Calculated properties

added Bi atom in a-La2O3, mean over cells' lowest sites by PBEsol on r2SCAN geometries (remark: not checked against measurements; a learned potential made the glass; this method may prefer other sites) → trap level Et − Ev (3+/+) 1.44 eV, trap level Et − Ev (+/-) 1.96 eV
amorphous ternary oxide containing indium and zinc in a mole ratio of 5 to 1, O atom (bonded to 4 In; 2.78 Å from the defect) at an O vacancy holding two H (charge 0; as two H on metals; the missing O was bonded to 2 In and 1 Zn; nearest metals Zn at 1.9 Å, In at 2.2 Å, In at 2.4 Å, Zn at 3.2 Å and In at 3.4 Å) by r2SCAN (remark: not checked against measurements; a learned potential made the glass; the structure isn't a minimum in HSE06; with the core hole its sign may differ) → O 1s BE shift (initial state only) vs. mean O BE of the defect-free film -0.04 eV, initial-state chemical shift of the O 1s XPS binding energy from the same atom's defect-free value 0.01 eV
IGZO (InGaZnO4) (P2/m, #10), tin–zinc complex (Sn_{Ga}–Zn_{Ga}), Ga and Zn ordered in rows, charge +1, spin 1/2, about C1 symmetry, nucleus: Sn with 5 O at 1.97 to 2.06 Å, part of the defect, 4.03 Å from the atom with the most spin by PBEsol on HSE06 geometries → spin density integrated over the atom's Voronoi cell 0.000 electrons
dissociation of SiI2* into SiI* and I* on the Si-terminated TaSi2(10-12) surface precovered with 15.7 Si atoms/nm², 1.53 nm² cell by optB88-vdW//rev-vdW-DF2 (remark: the same calculation in rev-vdW-DF2 missed its lab check on clean surfaces' barriers; the surface itself rearranges; the layer rearranges into a lower form than its reference; the barrier may be too high, as the path starts above the reactants' lowest state; counts from the reactant's rearranged layer; the top may be too high, as its layer is in a higher form than the reactant's; the layer is metastable) → ETS − EIS, with the adsorbed reactant as initial state 0.49 eV, Ea,rev (from separately adsorbed products) 0.72 eV
interstitial H in amorphous Sn-Zn oxide (Sn:Zn = 1:1), charge -1, with H bonded to Sn at 1.77 Å, and 2.64 Å from the nearest O by r2SCAN (remark: a learned potential made the glass; this method's wavenumbers just missed their lab check) → top harmonic frequency among the H vibrations 1617 cm-1, Bader atomic charge of H -0.39 e
gaseous GaBr3(thf), name: tribromo(tetrahydrofuran)gallium by binary-encounter-Bethe (BEB) theory on G0W0 levels//ωB97X-D3(BJ) (remark: not checked against measurements) → total EI cross section (100 eV) 26.3 Å², total EI cross section (200 eV) 20.7 Å², total EI cross section (500 eV) 12.2 Å², total EI cross section (1000 eV) 7.45 Å²
monoclinic zirconium dioxide (P21/c, #14), niobium–scandium complex (Nb_{Zr}–Sc_{Zr}), charge -1, spin 1/2, about C1 symmetry by r2SCAN on HSE06 geometries → spin population summed over all Nb atoms 0.73 electrons, spin population summed over all O atoms 0.19 electrons, spin population summed over all Sc atoms 0.01 electrons, spin population summed over all Zr atoms 0.08 electrons
C (Fd-3m), As on C's site next to Be on C's site, charge -1, atom: Be with 3 C at 1.61 Å and 1 As at 1.81 Å, part of the defect by PBEsol ΔSCF on r2SCAN geometries (remark: such values missed their lab check, which had only other elements; one k-point can split like atoms by about 0.3 eV) → Be 1s core-level shift with respect to Be_C in the -2 charge state 1.65 eV
rhombohedral perovskite LAO, fluorine–strontium complex (F_{O}–Sr_{La}), in its lowest form at each charge by HSE06 (remark: rough, as the host's stress is far from linear; depends on the cell's size; not checked against measurements) → shift per unit pressure of the (+1/0) defect level measured from the valence band edge, ET − EV -4 meV/GPa, linear pressure coefficient of E_CBM − ε(+1/0) -5 meV/GPa
gas-phase reaction MoH2Cp2 + Si(OOH)(OSiH3)3 → MoH(OOSi(OSiH3)3)Cp2 + H2, second reactant: a molecular model of a hydroperoxide; surface modeled: silica by ωB97M-V//ωB97X-D3(BJ) (remark: not checked against measurements) → ΔH_rxn at 298 K -42.3 kJ mol⁻¹, ΔGr at 1 bar and 100 °C -6.4 kJ mol⁻¹, ΔGr at 1 bar and 200 °C 3.5 kJ mol⁻¹, ΔGr at 1 bar and 300 °C 13.1 kJ mol⁻¹, ΔGr at 1 bar and 400 °C 22.6 kJ mol⁻¹
α-quartz silicon dioxide (P3221, #154), sulfur–tin complex (S_{O}–Sn_{Si}), charge +3, spin 1/2, about C1 symmetry, nucleus: O with 1 S at 1.55 Å and 1 Si at 1.75 Å, 1.55 Å from the atom with the most spin by HSE06 → atomic p spin population ρp (PAW sphere) 0.114 electrons
GaN with SiO2 films on its polar faces, O atom (bonded to 1 Si at 1.58 Å and 1 Ga at 1.85 Å with an angle of 115°; 2.6 Å from the defect's centre; 1.4 Å into the amorphous SiO2 from the interface at the N face (000-1) of GaN) at an O vacancy (charge 0; 1.7 Å into the amorphous SiO2 from the interface at the N face (000-1) of GaN) in a stack by PBEsol ΔSCF on HSE06 geometries (remark: atoms' shifts narrowly missed their lab check; one small model of the interface) → O 1s core-level shift (CLS) referenced to the same atom in the defect-free cell -0.22 eV, initial-state component of the O 1s CLS vs. the same atom in the defect-free cell -0.11 eV, final-state relaxation contribution to the O 1s BE shift vs. the same atom with no defect -0.11 eV